Calculated properties

With RPBE, we obtain for Ni substituting for Cu at the (112)[1-10] symmetric tilt grain boundary in θ-CuAl2 (one solute atom per 0.83 nm²) (remark: not checked against measurements) a segregation energy from a substitutional site in bulk CuAl2 (negative if bound) (most stable site) of -0.27 eV.